DFT results

r2SCAN ΔSCF on r2SCAN+rVV10 geometries gives a C atom (bonded to 3 H and O; one of 3 alike) of intact adsorbed Si(nPr)(OMe)3 on bare TiN(100) (coverage 0.56 per nm²) (remark: its lab check passed, but had no case like this; the hole is probably overscreened in this small cell) a C 1s binding energy (referenced to the Fermi level, calibrated to one measured line) of 287.59 eV.
r2SCAN+rVV10 gives the reaction WF6 → WF5* + F* (dissociative adsorption) on bare GaAs(110) facet (lateral cell area of 1.35 nm²) a Bader charge of the reacting Ga atom at the transition state of 1.09 e, a Bader charge of the reacting As atom at the transition state of -0.66 e, a Bader charge of the reacting W atom at the transition state of 3.04 e and a Bader charge of the reacting F atom at the transition state of -0.75 e.